Simulation summary

LaNdRhIrO$_6$ (R3) / r2SCAN (remark: 4f moments left out) / total magnetic moment per atom: 0.0 μ_B/atom
Dy4HfMo3O14 (R-3) / r2SCAN+U (remark: 4f moments left out; the magnetic order is undecided) / total magnetic moment per atom: 0.3 μ_B/atom
BeZrN$_2$ (I$\bar{4}$2d) / r2SCAN / total magnetic moment per atom: 0.0 μ_B/atom
CaIn5Pb2 (P4/mmm) / PBEsol / total magnetic moment per atom: 0.0 μ_B/atom
lead scandium antimonate (Pb$_2$ScSbO$_6$) (R3) / revTPSS / total magnetic moment per atom: 0.0 μ_B/atom
Bi$_2$NiO$_4$ (P4/ncc) / r2SCAN+U / total magnetic moment per atom: 0.0 μ_B/atom
KAl$_3$GeSb$_2$ (Pnnm) / HSE06 / total magnetic moment per atom: 0.0 μ_B/atom
Ga2HfS4 (P3m1) / r2SCAN+rVV10 / total magnetic moment per atom: 0.0 μ_B/atom
PoTe (Fm-3m) / r2SCAN+rVV10 / total magnetic moment per atom: 0.0 μ_B/atom
MnFeSi$_3$ (P$\bar{4}$c2) / r2SCAN / total magnetic moment per atom: 0.2 μ_B/atom
ScRu$_2$Al (Fm$\bar{3}$m) / r2SCAN / total magnetic moment per atom: 0.0 μ_B/atom
BaCuInS$_3$ (Cmcm) / vdW-DF3-opt2 / total magnetic moment per atom: 0.0 μ_B/atom
LiWN$_2$ (P6$_3$/mmc) / PBEsol / total magnetic moment per atom: 0.0 μ_B/atom
MgGe(BO$_3$)$_2$ (R$\bar{3}$) / HSE06 / total magnetic moment per atom: 0.0 μ_B/atom
ThMnFe3P12 (R-3) / r2SCAN (remark: the magnetic order is undecided) / total magnetic moment per atom: 0.1 μ_B/atom
Li$_5$MgNbP$_4$ (P$\bar{4}$2m) / HSE06 / total magnetic moment per atom: 0.0 μ_B/atom
Ba$_2$C$_6$(CN$_2$) (P$\bar{3}$m1) / r2SCAN / total magnetic moment per atom: 0.0 μ_B/atom
NiMn2GeO6 (R3) / r2SCAN+U / total magnetic moment per atom: 0.6 μ_B/atom
LiMg4ReC4 (Pmmn) / r2SCANh / total magnetic moment per atom: 0.0 μ_B/atom
TaFe$_2$Ru$_9$Ga$_2$Al$_4$ (C2/m) / r2SCAN / total magnetic moment per atom: 0.0 μ_B/atom
Bi$_2$GeTe$_4$ (R$\bar{3}$m) / r2SCAN+rVV10 / total magnetic moment per atom: 0.0 μ_B/atom
Cr$_2$O$_4$F (P4/n) / r2SCAN / total magnetic moment per atom: 0.0 μ_B/atom
type-II clathrate elemental silicon / r2SCAN / total magnetic moment per atom: 0.0 μ_B/atom
chalcopyrite magnesium silicon nitride (I$\bar{4}$2d) / r2SCAN / total magnetic moment per atom: 0.0 μ_B/atom